Calculations on an O atom (in CO; bonded to C) of reacted Cr(CO)6 (split into C5CrO5 (on Al and Ni) and CO (on Ni)) on bare NiAl (110) substrate (coverage 1.08 per nm²) with PBEsol ΔSCF on r²SCAN+rVV10 geometries (remark: not checked against measurements; other products may be lower) yield a core-level O 1s binding-energy shift (relative to O bonded to C in gaseous Cr(CO)6, after adding the adsorbate-free surface's work function) of -2.72 eV.
Calculations on La incorporated on the B sublattice (La(B)) in zincblende BP with DD-RSH-CAM yield a highest stable charge of 1 e and a lowest stable charge of 0.00 e.
Calculations on Sm-doped polar orthorhombic Hf0.5Zr0.5O2 (Pca2₁) with Sm on 18.8% of cation sites and charge-compensating vacancies on 4.69% of O sites (stress-free, one quasi-random Hf13Zr13Sm6O61 cell) with r²SCAN+rVV10 (remark: the polar phase is strongly distorted; a more distorted form of the stress-free polar phase is lower) yield an effective coordination number of O of 3.3 and a mean bond length of O of 2.152 Å.
Calculations on an Hf atom at an interstitial site inside a suspended 1T-HfSe2 monolayer with rev-vdW-DF2 (remark: a shallow level, mostly set by the cell's size; depends on the cell's size; the same atoms are lower as another defect; such values missed their lab check) yield a transition level above valence band (+1/0) of 0.40 eV, a transition level below conduction band (+1/0) of 0.17 eV and a transition level relative to the vacuum level (+1/0) of -5.29 eV.